DFT results

Within LAK on r2SCAN geometries, ZnO:Ta (P6₃mc) with [Ta] = 8.8×10²⁰ cm⁻³ (2.08% of Zn sites) (periodic array of neutral dopants, at the undoped r2SCAN lattice, site symmetry 3m, no spin-orbit coupling) (remark: not checked against measurements) is found to have an average energy above the valence band maximum of the Ta d level in the conduction band of 4.14 eV, an E_min − E_VBM for the Ta d level in the conduction band of 3.77 eV, an upper limit of the conduction-band Ta d level above the valence band maximum (VBM) of 4.56 eV, a Ta d-level filling in the conduction band of 0.0 % and a percentage tantalum character of the resonant Ta d level in the conduction band of 46 %.